{"compound": "CdTl4P4S", "space_group": "#160", "method": "PBE0", "theoretical band gap [eV]": 0.49}
{"compound": "Tl6WO12", "space_group": "#148", "method": "HSE06 hybrid DFT", "theoretical density [g/cm^3]": 10.40, "mean nearest-neighbour (NN) spacing [Å]": 2.038, "cell length a [Å]": 9.722, "lattice parameter c [Å]": 9.374, "average nearest-neighbor distance at the 7-coordinate Tl site [Å]": 2.357}
{"compound": "NbFeIr6", "space_group": "#187", "method": "AM05", "remark": "not the ground state; doubtful: it includes the strain energy of another functional's geometry", "alloy formation enthalpy from the P63/mmc parent compounds NbIr3 and FeIr3 [meV per atom]": 31.39}
{"compound": "Be3ZnSe4", "space_group": "#215", "system": "under 10 GPa", "method": "DFT (PBEsol)", "lowest optical-branch frequency at the BZ center (negative for an imaginary mode) [1/cm]": 91.75, "ε∞ (isotropic average)": 6.559, "mean long-wavelength refractive index": 2.561, "birefringence (ne − no)": 0.000}
{"compound": "Pb4GeSe3Te2", "space_group": "#160", "system": "at the lattice parameters of Pb4SnSe3Te2", "method": "HSE06 hybrid DFT", "remark": "doubtful: the cells may differ in a second way, such as a distortion that only some of them made, so their differences needn't come from the stated change; without LO-TO splitting", "top zone-centre optical mode [1/cm]": 153}
{"compound": "Hf2InO", "space_group": "R3m", "method": "DFT (PBEsol)", "elastic-constant Debye temperature TD [K]": 265.9}
{"compound": "Cd2Zn4Se3Te3", "space_group": "#156", "method": "OFR2", "remark": "doubtful: the gap is so narrow that the bands may be inverted", "mh* (harmonic average over directions) [m₀]": 0.255}
{"compound": "Zr4Ti3NbGe4", "space_group": "I-42m", "method": "MACE-MPA-0 (machine-learned potential)", "bulk modulus B [GPa]": 133}
{"compound": "Y3Sc2AlN6", "space_group": "#156", "method": "DFT (PBEsol)", "theoretical density [g/cm^3]": 5.285, "mean nearest-neighbour (NN) spacing [Å]": 2.289, "cell length a [Å]": 3.267, "lattice parameter c [Å]": 15.89, "average nearest-neighbor distance at the 6-coordinate Al site [Å]": 2.189}
{"compound": "zirconium trisulfide", "space_group": "#11", "system": "-1.5% strain applied along the [010] axis", "method": "r2SCAN+D3(BJ)", "cell volume per atom [Å3/atom]": 20.7}
{"compound": "magnesite (MgCO3)", "space_group": "R-3c", "system": "-4.5% uniaxial strain along [1-100]", "method": "r2SCAN meta-GGA", "theoretical minimum direct band gap [eV]": 6.206}
{"compound": "Hf5Co3", "space_group": "#123", "method": "PBEsol+SOC", "theoretical band gap [eV]": 0.00}